DFT results

* MnPd4H (P4/mmm), transition: Néel: DFT-r2SCAN energy cost of spin disorder 24 meV per spin, local magnetic moment size in the magnetically disordered state relative to the ordered state 101 %, pressure change on spin disordering 0.3 GPa
* Mn4N3 (P4/nmm), transition: Néel: DFT-r2SCAN energy cost of spin disorder 119 meV per spin, local magnetic moment size in the magnetically disordered state relative to the ordered state 99 %, pressure change on spin disordering 0.6 GPa